[r2SCAN] RuIr2Zn [P4/mmm]: volume-normalized absorption cross section of a small nanosphere in water (400–700 nm) = 9.2 μm²/μm³, volume-normalized absorption cross section of a small nanosphere in water (700–1350 nm) = 2.4 μm²/μm³
[r2SCAN] Cu5As [Cmme]: formation enthalpy = 0.05 eV atom⁻¹